Computed values

formula & case & functional & remark & result \\
\hline
SiH3(NMe2) adsorbed on fluorinated bixbyite In2O3(111), with 10.1 F per nm² & associative (non-dissociative) adsorption at 0.56 nm⁻² & HSE06-D3//r2SCAN+rVV10 & not checked against measurements; one of several forms of this termination & binding energy to the surface (negative if bound) -1.25 eV \\
BCl$_{3}$ adsorption on GaN(0001) with F coverage of three quarters relative to the top Ga atoms & associative (non-dissociative) adsorption at 0.95 nm⁻² & rev-vdW-DF2//r2SCAN+rVV10 & not checked against measurements; the slab has an unscreened polarization field; a bond of the surface opens & binding energy to the surface (negative if bound) -1.56 eV \\
Si(OEt)4 adsorbed on bare GaAs(110) & associative (non-dissociative) adsorption at 0.74 nm⁻² & HSE06-D3//r2SCAN+rVV10 & the same calculation in r2SCAN+rVV10 missed its lab check & binding energy to the surface (negative if bound) -1.46 eV \\
IrCl3 adsorbate on the Si-terminated (011) surface of IrSi (axis setting b < a < c) precovered with 7.6 Cl atoms per nm² & supercell area of 1.57 nm² & rev-vdW-DF2 & this method missed its lab check on clean surfaces; the layer rearranges into a higher form than its reference, and a lower one may exist; an adsorbed state may be short-lived & ΔE$_{ads}$ (negative for stable adsorption) -2.68 eV \\